Calculated properties

Formula & Symmetry & Case & Functional & Remark & Result \\
\hline
IGZO & P2/m & Hf–vacancy complex (Hf_In–V_Ga), ordered cation arrangement, at the In site with 6 O nearest neighbours, mean distance 2.19 Å, net magnetization 3 μB in charge state +3 and 2 μB in charge state +2 & DFT-HSE06 & the same atoms are lower as another defect; the spin is unsure; the carrier changes its orbital on the way; such barriers missed their lab check, and real ones can be far lower & ΔE_b for e⁻ capture (Marcus), initial charge state +3 0.57 eV; classical hole trapping barrier from configuration-coordinate potential energy curves, defect charge +2 before capture 0.06 eV; Marcus hole-capture barrier, q = +2 0.07 eV \\
polar orthorhombic hafnia & Pca21 & C–Mg complex (C_O–Mg_Hf), charge +2, at a 3-fold site of O, C1 symmetry, local vibrational mode: the highest of 3, mainly a stretch of O-C & HSE06 at r²SCAN's lattice & its lab check passed, but had no case like this & vibrational frequency in the harmonic approximation 1378 cm^-1 \\
amorphous gallium zinc oxide with an atomic Ga:Zn ratio of 2:1 & - & Zn atom (bonded to 4 O; 3.85 Å from the defect) at an O vacancy (charge +2; the missing O was bonded to 2 Ga and 1 Zn; nearest metals Zn at 1.9 Å, Ga at 2.5 Å, Ga at 2.8 Å, Ga at 2.8 Å and Ga at 3.2 Å) & LAK on r²SCAN geometries & such values missed their lab check; a learned potential made the glass & ⁶⁷Zn NQCC (C_Q) -23.0 MHz \\
silicon & - & Bi–Pt complex (Bi_Si–Pt_Si), charge 0, spin 1/2, about Cs symmetry, nucleus: Pt with 3 Si at 2.31 to 2.33 Å and 1 Bi at 2.65 Å, part of the defect and with the most spin & PBEsol on HSE06 geometries & the ground state is unsure & net spin within the atom's Voronoi cell 0.170 electrons \\